Simulation summary

WC gives TaPt (Cmcm) (remark: doubtful: it includes the strain energy of another functional's geometry) a ΔE<sub>f</sub> of -0.6 eV per atom.
HSE gives RbTlS2 (P-6m2) a ΔE<sub>f</sub> of -0.6 eV per atom.
GGA-PBEsol predicts that AgCu<sub>5</sub>Si (P4/mmm, #123) has a ΔE<sub>f</sub> of 0.1 eV per atom.
MACE-MPA-0 (machine-learned potential) predicts that Sn<sub>2</sub>Cu<sub>2</sub>ScCa (P-3m1, #164) has a ΔE<sub>f</sub> of -0.5 eV per atom.
r²SCAN gives SnCdGeO<sub>2</sub>Br<sub>2</sub> (Cm, #8) (remark: doubtful: it includes the strain energy of another functional's geometry) a ΔE<sub>f</sub> of -1.2 eV per atom.
GGA-PBEsol predicts that Ag<sub>3</sub>CuNi (Cm, #8) has a ΔE<sub>f</sub> of 0.2 eV per atom.
vdW-DF3-opt1 predicts that Be<sub>2</sub>CaP<sub>2</sub> (P-3m1, #164) has a ΔE<sub>f</sub> of -0.8 eV per atom.
GGA-PBEsol gives AlGa<sub>2</sub>BN<sub>4</sub> (P-42m, #111) a ΔE<sub>f</sub> of -0.8 eV per atom.
GGA-PBEsol gives lithium metathiogermanate (Li<sub>2</sub>GeS<sub>3</sub>) (Cc, #9) a ΔE<sub>f</sub> of -0.9 eV per atom.
GGA-PBEsol predicts that ScPt2Si2 (C2/m) has a ΔE<sub>f</sub> of -1.0 eV per atom.
AM05 predicts that Ta<sub>2</sub>W<sub>2</sub>Si<sub>7</sub>Ge (I4mm, #107) has a ΔE<sub>f</sub> of -0.5 eV per atom.
AM05 gives NiCuHf (I4mm, #107) a ΔE<sub>f</sub> of -0.4 eV per atom.
optPBE-vdW predicts that SnPtMn<sub>2</sub> (F-43m, #216) (remark: not the ground state) has a ΔE<sub>f</sub> of 0.0 eV per atom.
GGA-PBEsol predicts that Rh<sub>3</sub>Ta (P6<sub>3</sub>/mmc, #194) has a ΔE<sub>f</sub> of -0.6 eV per atom.
BLYP predicts that strontium indate (SrIn<sub>2</sub>O<sub>4</sub>) (Fd-3m, #227) (remark: doubtful: it includes the strain energy of another functional's geometry) has a ΔE<sub>f</sub> of -2.0 eV per atom.
GGA-PBEsol gives Sc<sub>4</sub>AsN<sub>3</sub> (Pm-3m, #221) a ΔE<sub>f</sub> of -1.4 eV per atom.
AM05 gives SnAg<sub>5</sub> (C2, #5) a ΔE<sub>f</sub> of 0.0 eV per atom.
HSE predicts that Mo<sub>3</sub>Fe<sub>3</sub>Ge<sub>2</sub> (R32, #155) (remark: doubtful) has a ΔE<sub>f</sub> of 0.1 eV per atom.
r2SCAN+rVV10 gives Sr2MnSeO6 (I4/m) (remark: not the ground state; doubtful: it includes the strain energy of another functional's geometry) a ΔE<sub>f</sub> of -2.2 eV per atom.
GGA-PBEsol predicts that Cd<sub>3</sub>BeS<sub>4</sub> (I-42m, #121) has a ΔE<sub>f</sub> of -0.7 eV per atom.
r2SCAN+SOC gives Ag<sub>2</sub>B (P-3m1, #164) a ΔE<sub>f</sub> of 0.3 eV per atom.
r²SCAN gives MnMg<sub>4</sub>Se<sub>2</sub>Te<sub>3</sub> (Imm2, #44) (remark: not the ground state) a ΔE<sub>f</sub> of -1.1 eV per atom.
SCAN+rVV10 predicts that Al<sub>2</sub>B (P6<sub>3</sub>/mmc, #194) has a ΔE<sub>f</sub> of 0.2 eV per atom.
LAK gives BaInGaTe4 (P-42m) (remark: doubtful: it includes the strain energy of another functional's geometry) a ΔE<sub>f</sub> of -0.9 eV per atom.